a-HfO2 (6.7 OH/nm²), band of the bend of OH bonded to two Hf (the 5th highest in wavenumber of 7 such; 2 modes per cell) at the reacting site after the step O-HfCl3* + H2O → O-HfCl2(OH)* + HCl (earlier: HfCl4 binds at O-H and loses Cl as HCl), 1.2 nm² cell | rev-vdW-DF2 (remark: such values missed their lab check in r2SCAN+rVV10; one small patch, and a learned potential made the glass; the product may have lower forms) | harmonic wavenumber (intensity-weighted mean) 739 cm-1